Zr8Fe3Ni (space group P422, #89) was studied in WC (remark: doubtful: it includes the strain energy of another functional's geometry), where its energy of mixing ΔE_mix (reference states: Zr2Ni and Zr2Fe, both in space group I4/mcm) equals 6.736 meV atom⁻¹.